Relaxed structures from a DFT study of interstitial H near the interface of Al2O3 on Si(001)

They can include metastable forms and reference structures, such as a clean host or a free molecule. Learned potentials proposed many of the starting structures, and made any amorphous part.

A periodic cell (Al108H9O186Si208, net moment 1 μB), relaxed in HSE06:
511
Lattice="10.8885 10.8885 0 -10.8885 10.8885 0 0.0498 0.3116 31.9149" pbc="T T T"
H -1.598 18.248 0.045
O 1.421 4.235 0.086
O -6.87 7.094 0.13
O 4.024 7.103 0.139
O 1.464 15.092 0.112
Si -2.517 2.593 0.547
Si 0.214 5.294 0.543
Si -5.796 5.925 0.54
Si 5.1 5.931 0.538
Si 8.258 8.3 0.543
Si -4.89 10.428 0.507
Si 0.252 16.149 0.544
Si 5.834 10.581 0.564
Si -2.519 13.476 0.55
Si -0.185 0.47 0.687
Si 2.545 3.193 0.724
Si -7.867 8.249 0.732
Si 3.01 8.247 0.725
Si -3.162 8.773 0.669
Si -0.2 11.349 0.685
Si 2.571 14.041 0.754
Si 1.36 6.96 1.819
Si 6.796 6.996 1.833
Si -4.02 12.232 1.84
Si 1.362 17.85 1.818
Si -1.343 4.175 1.893
Si -4.102 6.981 1.852
Si -1.404 9.717 1.897
Si 9.5 9.735 1.902
Si 6.851 12.28 1.852
Si -1.345 15.068 1.888
Si 1.423 1.563 1.988
Si 4.1 4.352 1.986
Si -6.591 9.675 2.006
Si 4.23 9.696 2.026
Si 1.401 12.438 2.004
Si 4.103 15.24 2.002
Si -2.702 5.603 3.182
Si 0.023 8.327 3.188
Si -8.051 11.047 3.249
Si -5.376 13.734 3.156
Si 5.513 13.764 3.189
Si -2.713 16.491 3.179
Si 0.037 19.228 3.194
Si -0.008 2.868 3.339
Si 2.701 5.668 3.317
Si 5.54 8.31 3.347
Si 8.172 11.038 3.336
Si 2.793 11.052 3.289
Si -0.019 13.761 3.344
Si 2.694 16.558 3.322
Si -5.359 8.274 3.386
Si -2.691 11.039 3.361
Si -4.037 4.239 4.578
Si -1.341 6.969 4.57
Si -9.465 9.68 4.572
Si 1.391 9.675 4.59
Si -6.736 12.436 4.603
Si 4.146 12.441 4.61
Si -4.041 15.108 4.557
Si -1.34 17.86 4.561
Si -1.341 1.503 4.68
Si 1.375 4.259 4.651
Si -6.794 6.966 4.686
Si 4.112 6.979 4.658
Si -4.016 9.651 4.712
Si 6.868 9.66 4.707
Si -1.338 12.4 4.702
Si 1.37 15.147 4.653
Si 5.485 5.575 5.949
Si 0.064 0.136 5.967
Si -2.699 2.899 5.992
Si 2.766 2.885 5.97
Si -5.404 5.579 5.972
Si 0.015 5.626 5.98
Si -8.141 8.346 6.001
Si -2.65 8.295 6.023
Si 2.75 8.341 5.989
Si 8.237 8.297 6.011
Si 0.052 11.024 5.989
Si -5.404 11.059 5.997
Si 5.48 11.062 5.997
Si -2.707 13.79 5.998
Si 2.761 13.776 5.978
Si 0.01 16.518 5.979
Si 1.407 1.509 7.331
Si 4.127 4.24 7.324
Si -1.33 4.255 7.346
Si -4.046 6.938 7.348
Si 6.842 6.934 7.333
Si 1.397 6.973 7.344
Si 4.109 9.696 7.348
Si 9.601 9.677 7.341
Si 1.407 12.398 7.34
Si -1.334 15.147 7.346
Si 4.125 15.126 7.334
Si 1.391 17.864 7.348
Si -6.775 9.697 7.353
Si -1.294 9.676 7.357
Si -4.047 12.417 7.364
Si 6.844 12.418 7.359
Si 0.034 2.872 8.69
Si -2.681 5.6 8.719
Si 2.775 5.6 8.686
Si -5.405 8.321 8.697
Si 0.055 8.334 8.717
Si 5.483 8.317 8.687
Si -8.138 11.042 8.714
Si -2.661 11.044 8.702
Si 2.752 11.04 8.716
Si 8.234 11.044 8.692
Si -5.418 13.785 8.702
Si 0.03 13.763 8.692
Si 5.473 13.782 8.704
Si -2.685 16.492 8.717
Si 2.772 16.491 8.689
Si 0.05 19.225 8.716
Si 1.405 4.237 10.033
Si -4.022 9.677 10.048
Si 6.869 9.674 10.037
Si -6.771 12.41 10.039
Si 4.12 12.407 10.04
Si 1.403 15.127 10.033
Si -1.316 1.514 10.085
Si -4.042 4.237 10.067
Si 4.136 6.95 10.065
Si -6.754 6.951 10.068
Si -1.321 6.989 10.054
Si -9.495 9.686 10.094
Si 1.395 9.685 10.095
Si -1.317 12.404 10.088
Si -4.043 15.127 10.066
Si -1.324 17.88 10.053
Si -2.71 2.866 11.437
Si 2.745 2.857 11.392
Si -5.353 5.62 11.441
Si 0.048 5.621 11.37
Si -8.126 8.304 11.421
Si -2.674 8.328 11.443
Si 2.764 8.302 11.421
Si 8.212 8.329 11.442
Si -5.368 11.076 11.367
Si 5.524 11.072 11.364
Si 2.745 13.745 11.39
Si -2.712 13.757 11.438
Si -5.354 16.509 11.441
Si 0.045 16.511 11.369
Si 0.03 0.149 11.476
Si 0.031 11.037 11.477
Si -1.346 4.298 12.701
Si -6.704 9.694 12.671
Si 4.188 9.692 12.669
Si -6.726 15.075 12.693
Si 4.163 15.075 12.692
Si -1.347 15.188 12.702
Si 1.404 1.526 12.813
Si 1.384 6.941 12.78
Si 9.523 9.691 12.85
Si -4.058 12.384 12.833
Si 1.406 12.414 12.813
Si 6.832 12.381 12.831
Si 1.382 17.83 12.78
Si -3.984 6.97 12.852
Si -1.364 9.691 12.851
Si -3.985 17.859 12.852
Si 2.825 5.526 14.008
Si 2.824 16.415 14.006
Si -0.049 2.949 14.057
Si -5.36 8.428 14.101
Si 5.528 8.427 14.102
Si -8.027 10.998 14.06
Si 2.863 10.997 14.059
Si -0.049 13.838 14.055
Si -2.607 5.576 14.223
Si -0.007 8.283 14.163
Si -5.436 13.764 14.167
Si 5.453 13.762 14.165
Si -2.607 16.465 14.224
Si -0.009 19.172 14.163
Si -2.737 11.046 14.271
Si 8.151 11.045 14.271
Si -6.732 6.972 15.258
Si 4.157 6.971 15.26
Si 1.443 4.195 15.358
Si -9.442 9.673 15.359
Si 1.449 9.672 15.358
Si 1.443 15.083 15.356
Si -1.39 1.662 15.516
Si -1.39 12.55 15.515
Si -4.047 15.091 15.528
Si 6.841 15.09 15.527
Si -6.785 12.373 15.552
Si 4.104 12.371 15.551
Si -1.285 6.946 15.678
Si -4.116 9.692 15.707
Si 6.772 9.692 15.707
Si -1.286 17.835 15.678
Si 0.468 0.607 16.395
Si 0.469 11.495 16.393
Si -5.186 5.909 16.64
Si 5.703 5.909 16.642
Si 2.678 8.135 16.615
Si -8.731 13.178 16.559
Si 2.158 13.178 16.557
Si 2.678 19.025 16.614
Si 0.522 5.807 16.757
Si 0.523 16.696 16.755
Si -2.91 8.11 17.019
Si -2.929 13.62 17.04
Si 7.958 13.62 17.04
Si -2.909 18.999 17.02
O 1.572 7.02 17.147
Si -5.287 11.329 17.084
Si 5.601 11.328 17.084
O 1.573 17.909 17.144
O -4.034 6.921 17.275
O -4.033 17.81 17.277
O -3.917 12.276 17.502
O 6.971 12.276 17.502
H 0.157 0.317 17.824
H 4.928 5.353 17.766
O -7.299 8.714 17.799
O 3.589 8.713 17.801
H 0.16 11.204 17.822
H 4.927 16.241 17.765
O 2.177 2.36 18.221
O 0.44 5.046 18.206
O 2.179 13.248 18.22
O 0.443 15.935 18.204
O -2.367 8.759 18.387
O 8.522 8.761 18.387
O -2.602 3.347 18.47
O -2.6 14.235 18.471
O -5.686 11.269 18.718
O 5.203 11.268 18.719
Al 1.064 3.627 19.247
Al 1.064 14.515 19.245
O -9.404 10.034 19.288
O 1.486 10.034 19.289
Al -9.278 11.743 19.28
Al 1.613 11.743 19.279
Al -3.859 11.777 19.401
Al 7.029 11.778 19.401
Al -7.16 8.264 19.455
Al 3.73 8.264 19.457
O 2.5 4.667 19.604
O -5.462 7.605 19.62
O 5.427 7.605 19.621
O -2.103 11.494 19.602
O 8.786 11.495 19.602
O 2.5 15.554 19.606
O 0.347 2.051 19.686
O 0.347 12.939 19.682
Al 1.16 6.045 19.753
O -5.479 15.588 19.828
O 5.412 15.586 19.828
Al 1.16 16.933 19.753
O -2.97 5.609 19.861
Al -2.241 9.632 19.928
Al 8.648 9.633 19.928
O -2.97 16.496 19.863
O 2.244 7.474 20
O 2.243 18.362 19.998
Al -3.252 3.772 20.142
Al -4.631 6.148 20.051
O -0.198 7.201 20.095
Al -3.25 14.66 20.143
Al -4.63 17.036 20.052
O -0.198 18.09 20.096
O -3.978 10.165 20.305
O 6.911 10.165 20.306
O -4.304 13.183 20.309
O 6.583 13.183 20.31
Al 0.855 8.779 20.355
Al -6.441 11.103 20.401
Al 4.45 11.103 20.403
Al 0.853 19.668 20.355
O -7.986 11.944 20.492
O 2.905 11.945 20.491
Al -1.054 1.596 20.628
Al 3.904 4.423 20.584
O 0.279 4.673 20.574
Al -1.052 12.484 20.626
Al 3.906 15.31 20.583
O 0.275 15.561 20.57
Al -1.768 6.628 20.701
O -6.601 9.409 20.683
O 4.289 9.409 20.685
Al -1.767 17.515 20.703
O -0.722 9.618 20.81
O -0.723 20.508 20.811
Al -4.864 8.722 20.962
Al 6.026 8.722 20.963
O -2.812 8.103 21.08
O -2.812 18.991 21.081
O -1.818 3.127 21.156
O -1.817 14.013 21.157
O -6.749 13.916 21.632
O 4.14 13.917 21.636
O -4.768 6.598 21.798
O 6.12 6.597 21.799
O -5.655 11.617 21.913
O 5.236 11.616 21.915
O -0.276 0.922 22.043
O 3.415 5.488 22.015
O -0.272 11.809 22.039
O 3.417 16.378 22.011
Al -0.449 4.437 22.142
O 1.376 9.196 22.114
Al -8.068 12.783 22.053
Al 2.819 12.785 22.051
Al -5.03 13.383 22.06
Al 5.861 13.381 22.061
O -3.952 14.936 22.052
O 6.937 14.936 22.053
Al -0.446 15.319 22.141
O 1.375 20.085 22.113
O -1.799 5.688 22.228
O -1.797 16.574 22.23
O 1.54 3.106 22.383
O 1.536 13.994 22.375
Al -0.243 10.027 22.517
Al -0.245 20.915 22.519
O -4.672 9.133 22.729
O 6.22 9.133 22.73
Al 4.664 6.457 22.759
Al 4.665 17.346 22.758
Al -2.68 8.436 22.884
Al 8.208 8.436 22.884
Al -4.22 10.926 22.903
Al 6.672 10.925 22.905
O -3.52 12.552 22.905
O 7.374 12.55 22.901
Al -2.555 3.113 22.961
Al 2.179 4.635 22.981
Al -2.557 14.001 22.962
Al 2.183 15.521 22.974
O 0.729 16.483 23.049
Al -3.658 5.568 23.096
O 0.726 5.597 23.054
Al -3.66 16.455 23.096
O -0.891 8.296 23.184
O -2.54 10.208 23.249
O -0.892 19.182 23.18
O -6.9 7.957 23.255
O 3.991 7.958 23.258
O 8.351 10.206 23.257
O -8.714 11.764 23.318
O 2.177 11.766 23.318
O -0.81 3.164 23.43
Al -8.459 8.755 23.405
Al 2.433 8.757 23.406
O -0.811 14.048 23.432
Al 0.438 1.804 23.497
Al 0.436 12.687 23.5
Al 0.023 6.985 23.945
Al 0.021 17.869 23.938
O -3.23 7.143 23.955
O -5.593 13.613 23.968
O 5.309 13.61 23.972
O -5.395 16.448 23.993
O 5.495 16.448 23.992
O -3.231 18.031 23.956
O -0.14 10.814 24.241
O -0.137 21.697 24.245
O -2.918 4.345 24.301
Al -5.906 9.17 24.271
Al 4.987 9.17 24.274
O -2.923 15.231 24.3
O 2.992 4.139 24.445
O 3.003 15.013 24.428
O -5.159 10.819 24.488
O 5.736 10.819 24.491
O 1.476 7.829 24.572
O 1.471 18.714 24.569
O -7.689 9.742 24.717
O 3.207 9.747 24.714
Al -6.13 15.084 24.708
Al 4.764 15.081 24.705
Al -1.753 10.469 24.832
Al 9.139 10.464 24.84
Al -8.746 11.318 25.074
Al 2.154 11.322 25.074
Al -5.809 12.302 25.083
Al 5.09 12.302 25.089
O 1.051 2.048 25.282
O 1.058 12.935 25.282
O -0.616 17.027 25.348
O -0.614 6.144 25.357
Al -2.004 5.059 25.587
Al -3.487 7.673 25.642
Al 7.405 7.673 25.645
O -5.174 8.287 25.642
O 5.718 8.29 25.648
Al -2.006 15.944 25.584
O -2.33 9.034 25.693
O 8.566 9.028 25.701
O -7.44 12.445 25.673
O 3.457 12.448 25.678
Al 2.338 3.131 25.846
Al 2.343 14.024 25.84
Al 2.014 8.431 26.193
O -2.343 11.473 26.184
O 8.541 11.461 26.198
Al 2.011 19.319 26.19
O -3.153 6.094 26.436
O -9.441 10.213 26.439
O 1.454 10.214 26.434
O -3.147 16.984 26.439
O -6.374 15.224 26.484
O 4.513 15.217 26.481
O 1.863 4.879 26.61
O -5.015 12.885 26.565
O 5.879 12.88 26.575
O 1.873 15.771 26.571
O -1.01 4.217 26.808
O 3.483 7.431 26.758
O -1.011 15.095 26.794
O 3.48 18.315 26.753
Al 0.286 5.742 26.921
Al 0.299 16.619 26.898
Al 3.423 5.697 27.063
Al 3.42 16.582 27.057
O 0.812 7.515 27.179
Al -3.535 12.242 27.18
Al 7.358 12.24 27.197
O 0.811 18.395 27.174
Al -5.69 8.107 27.417
Al 5.208 8.109 27.426
Al -2.654 9.749 27.35
Al 8.238 9.75 27.358
O -3.631 8.28 27.665
O 7.26 8.282 27.672
Al 0.425 10.849 27.741
Al -6.142 13.748 27.687
Al 4.744 13.745 27.687
O -8.114 13.754 27.713
O 2.769 13.755 27.718
Al -10.465 10.853 27.75
O -0.943 9.718 27.935
O -0.94 20.606 27.945
Al -1.209 2.976 27.992
Al -1.208 13.849 27.975
Al -3.262 6.583 28.16
O -3.827 10.875 28.223
O 7.066 10.877 28.247
O -2.919 13.524 28.164
O 7.97 13.531 28.172
Al -3.256 17.471 28.164
O -0.263 1.518 28.328
O -5.223 6.534 28.256
O 5.672 6.534 28.259
O -0.255 12.399 28.32
O -6.187 9.416 28.386
O 4.712 9.413 28.405
O -1.444 6.885 28.526
Al -0.242 8.132 28.471
O -1.441 17.774 28.543
Al -0.235 19.016 28.471
O 0.516 5.232 28.684
O 0.52 16.095 28.651
Al 1.917 4.198 28.787
O 3.34 5.266 28.834
O -6.44 12.237 28.791
O 4.446 12.235 28.798
Al 1.921 15.074 28.807
O 3.335 16.153 28.831
O 1.806 10.942 28.937
O -9.08 10.95 28.94
Al -8.168 12.434 28.951
Al 2.716 12.427 28.951
O -5.264 14.66 28.959
O 5.619 14.662 28.959
Al -5.423 10.742 29.133
Al 5.467 10.744 29.15
O -2.917 5.225 29.286
O -2.91 16.104 29.281
Al 5.02 5.393 29.417
Al 5.014 16.284 29.417
Al -3.577 14.516 29.525
Al 7.304 14.525 29.528
Al -1.066 5.41 29.619
Al -1.055 16.274 29.594
O -0.982 3.511 29.676
O -0.985 14.382 29.659
O 1.657 2.718 29.854
O 0.55 8.607 29.872
O 1.659 13.595 29.866
O 0.566 19.498 29.866
Al -0.015 2.089 30.168
Al -0.018 12.968 30.164
Al -9.483 9.955 30.383
Al 1.396 9.951 30.38
O -5.176 10.902 30.851
O 5.695 10.92 30.882
O -10.476 11.347 31.041
O 0.406 11.34 31.041
O -5.373 16.464 31.037
O 5.509 16.455 31.039
O -0.515 16.81 31.136
O -0.602 6.003 31.175
H -2.686 8.705 31.204
H 7.728 9.225 31.232
O -3.344 14.057 31.155
O 7.545 14.058 31.153
O -8.287 9.612 31.523
O 2.603 9.603 31.506
H -7.506 13.756 31.549
H 3.402 13.703 31.581
O -1.096 2.006 31.892
O -1.096 12.893 31.888
